Computed values

r2SCAN gives an yttrium atom occupying a strontium lattice site (site 1 of 2) in SrSn₃ (space group R3̄m) (1 in 8) (remark: doubtful: the cells may differ in a second way, such as a distortion that only some of them made, so their differences needn't come from the stated change) a mean density of states in a window of roughly ±0.4 eV centred on EF of 0.367 states/eV per atom.

HSE06 predicts that Hf₄CuGa (space group P4/mcc) has a mean density of states in a window of roughly ±0.4 eV centred on EF of 0.836 states/eV per atom.

r2SCAN gives a neutral gold-site vacancy (next to 8 Ag and 4 Sn) in Au₃Ag₄Sn₂ (space group C2/m) (36-atom cell) a mean density of states in a window of roughly ±0.4 eV centred on EF of 0.304 states/eV per atom.

r2SCAN gives silver indium diselenide (space group R3̄m) a mean density of states in a window of roughly ±0.4 eV centred on EF of 0.304 states/eV per atom.